Computed values

r²SCAN+rVV10 gives CsRbHfO3 (Pnma) (temperature: 300) a lattice thermal conductivity along c at 300 K by the Boltzmann equation in r2SCAN of 1.18 W/(m K).
HSE06 predicts that ordered BSe₀.₅S₀.₅ (P2₁3) has a magnetic moment of 0.0 μB per atom.
r²SCAN predicts that the (112̄0) surface plane of Tc₃ReSc₂ (P6₃/mmc) has a surface energy of 2.5 J/m².
r²SCAN+rVV10 predicts that full-Heusler SnTiRu₂ has a shear modulus of 127 GPa and a Young's modulus of 322 GPa.